First-principles data

Q: What does r²SCAN give for SrIrZnSn [R3m]?
A: The formation energy from the elements is -0.46 eV atom⁻¹.

Task: estimate the vdW-DF2 result for a neutral O interstitial in Au3Ag7Sn [P3m1] (33-atom cell, from the pure elements) (remark: doubtful: it includes the strain energy of another functional's geometry).
Answer: E_f -0.53 eV

Q: What does GGA-PBEsol give for Cd₂OZr₄ [P1̄]?
A: The DOS within ~0.4 eV of E_F is 0.805 states/eV per atom.

Q: What does HSE give for Co₄Cu [P6̄m2] (remark: doubtful: the cell isn't fully relaxed)?
A: The DOS within ~0.4 eV of E_F is 0.361 states/eV per atom, the spin polarization near the Fermi level is -37.63 % and the largest atomic spin magnetic moment is 2.171 Bohr magnetons.